Ru(10-11) with adsorbed CH3NH
functional: RPBE//rev-vdW-DF2
remark: the same calculation in rev-vdW-DF2 missed its lab check
formation energy (against CH4(g), NH3(g) and H2(g)): 0.70 eV

α-quartz silicon dioxide (space group P3221), P replacing O, total magnetization (μB): 0 for q = +5, 1 for q = +4
functional: DD-r2SCAN
remark: it has rearranged away from the named sites; an unsure charge correction; such values missed their lab check
relaxation energy (charge +5, from the geometry of charge +4): 1.90 eV
relaxation energy (charge +4, from the geometry of charge +5): 3.28 eV

ZB gallium(III) arsenide, Cr replacing Ga
functional: DD-RSH-CAM
remark: may be too deep; this method missed its lab check on levels
zero phonon line (electron capture at charge 0): 1.09 eV
relaxation energy (electron capture at charge 0): 0.17 eV
mean phonon energy (electron capture at charge 0): 24 meV
lower bound on the Huang Rhys factor (electron capture at charge 0): 7.0
classical barrier to nonradiative capture (electron capture at charge 0): 1.27 eV
emission peak if radiative (electron capture at charge 0): 0.92 eV

oxygen interstitial defect in a-In-Ga-O, In/Ga = 1/1, at a site where it rests at charge 0 as a peroxide ion, with O bonded to In at 2.19 Å, In at 2.24 Å, Ga at 2.33 Å, and O bonded to Ga at 1.87 Å, In at 2.36 Å
functional: r2SCAN
remark: a learned potential made the glass; not checked against measurements, and a related check on crystals missed; the RPA puts such levels lower in energy; one site in one model
transition level below conduction band (0/-2): 0.65 eV